We ran r2SCAN+U on Zn$_{2}$Fe$_{3}$CrO$_{8}$ (R$\bar{3}$m, no. 166) and found that its total magnetic moment per atom is 0.9 Bohr magnetons per atom.
When Ru2WIn (Fm-3m) is calculated with r²SCAN (remark: the magnetic order is undecided), the total magnetic moment per atom is 0.0 Bohr magnetons per atom.
We ran r²SCAN on LiInGe (P63mc) and found that its total magnetic moment per atom is 0.0 Bohr magnetons per atom.
We ran r²SCAN on KNaPdTe$_{2}$ (Imm2, no. 44) and found that its total magnetic moment per atom is 0.0 Bohr magnetons per atom.